Simulation summary

Ta5W4Pd in P4/mmm by PBEsol -> density of electronic states g(E) within roughly 0.4 eV on either side of the Fermi level 0.757 states/eV per atom
CaNi2In2 in C2/m, (010)-oriented surface, slab thickness = 6.0 Å by PBEsol -> work function 3.79 eV
Ta5W4Pt in P4/mmm, (110)-oriented surface, slab thickness = 4.6 Å by PET-OMat-S (machine-learned potential) -> surface energy σ 2.51 J/m2
HfTaCN in P3m1, (11-20)-oriented surface, slab thickness = 9.3 Å by r2SCAN+D3(BJ) -> work function 3.92 eV
ferruccite (NaBF4) in Cmcm by HSE06@PBE -> computed minimum vertical band gap 10.84 eV
CuAgIn2Te4 in Pm by PBEsol -> average volume per atom 31.4 Å³ per atom
Y4Ga2O in I4/mmm, (100) surface, 11.2 Å film by HISS+SOC (remark: doubtful: this k-mesh is coarse for a metal) -> work function 3.08 eV
CaCo2Si2 in I4/mmm, (100)-oriented surface, slab thickness = 7.7 Å by PBEsol+DMFT -> computed Eg 0.00 eV
LaRhPdP2 in P4/nmm by PBEsol -> density of electronic states g(E) within roughly 0.2 eV on either side of the Fermi level 0.385 states/eV per atom, Voigt–Reuss–Hill shear modulus 71.43 GPa, E_Hill 186.1 GPa, C11 249.1 GPa, C12 102.6 GPa, C13 114.1 GPa
Cr2Co in I4/mmm, (110)-oriented surface, slab thickness = 8.5 Å by r2SCAN -> work function 4.59 eV
La2NSeF in C2/m by r2SCAN -> computed minimum vertical band gap 2.676 eV
TaReSi in P-62m, (10-10)-oriented surface, slab thickness = 11.8 Å by MS1 -> work function 4.54 eV
Cr2Al in P-3m1, (10-10)-oriented surface, slab thickness = 3.5 Å by r2SCAN (remark: doubtful) -> mean distance to the closest neighbouring atom 2.081 Å, minimum atomic pair distance r_min 1.852 Å
PbCO2Cl in C2/m, I-for-Cl substitution, substituted fraction x = 1/8 by HSE06 -> computed largest spacing between adjacent energy levels near the Fermi level 4.138 eV, computed HOMO-LUMO gap 4.138 eV
InGa2Al3P6 in C2 by PBEsol -> computed Eg 1.48 eV
ScInSnF6 in P3, sheet, 2 layers by r2SCAN+rVV10 (remark: doubtful) -> electron affinity (EA) 4.25 eV